DFT results

Within r²SCAN, V2WSi6 [#21] (+2% [001] uniaxial strain, lateral dimensions fixed) (remark: doubtful) is found to have an energy relative to the unstrained structure of 7.265 meV per atom. Within PBEsol+DMFT, FeCo7 [#225] is found to have a largest paramagnetic-state d-shell local moment at long times of 1.933 μB and a highest instantaneous on-site magnetic moment of the d electrons of 2.431 μB. Within GGA-PBEsol, ZrV3O6 [R-3] is found to have a V/N of 11.8 Å³ per atom. MnCr3Ga4 [#123] was studied in PBEsol+DMFT, where its largest paramagnetic-state d-shell local moment at long times equals 2.741 μB and its highest instantaneous on-site magnetic moment of the d electrons equals 3.196 μB. Within HSE, Mg6RuS6O2 [#139] is found to have a formation energy per atom of -1.41 eV per atom. Within LAK, Hf4AlC3 [#194] (ε_biax = +1% in the (11-20) plane) is found to have a density of states N(E) averaged over approximately EF ± 0.4 eV of 0.204 states/eV per atom. Within MACE-MPA-0 (machine-learned potential), IrGa2Al6 [P-62m] is found to have a lowest q = 0 optical phonon frequency ν_opt (minus sign if imaginary) of 88.68 1/cm. Within r²SCAN+D3(BJ), C19H14F6N2 [P-1] (at 1 GPa) (remark: doubtful) is found to have a direction-averaged hole mass mh (harmonic mean) of 3.795 m_0. C14H24Si2 [#12] was studied in mTASK (remark: doubtful), where its average electron effective mass equals 3.71 m_0. Sn3Si2GeN8 [Cm] was studied in r²SCAN+D3(BJ) (remark: without LO-TO splitting), where its ω_max(Γ) equals 901 1/cm. Within EAM (force field), Cu5Al3 [#156] is found to have a bulk modulus K of 80 GPa. Au4Hg3 [#71] was studied in GGA-PBEsol (remark: without LO-TO splitting), where its ω_max(Γ) equals 119 1/cm. TaFe6Ga [#123] (+3% [001] uniaxial strain, lateral dimensions fixed) was studied in GGA-PBEsol (remark: doubtful), where its energy relative to the unstrained structure equals 8.240 meV per atom. BaMgSbH [#129] was studied in HSE, where its V/N equals 25.6 Å³ per atom. In2Si2O7 [C2/m] (-1% uniaxial strain along [001]) was studied in GGA-PBEsol, where its lowest q = 0 optical phonon frequency ν_opt (minus sign if imaginary) equals 107.0 1/cm, its mean clamped-ion dielectric constant equals 3.470 and its direction-averaged n(0) equals 1.863. Ho2CN2O2 [P-3m1] was studied in GGA-PBEsol, where its a equals 3.682 Å, its c lattice constant equals 8.093 Å, its crystallographic density Dx equals 7.022 g/cm^3 and its average nearest-neighbor distance equals 1.794 Å.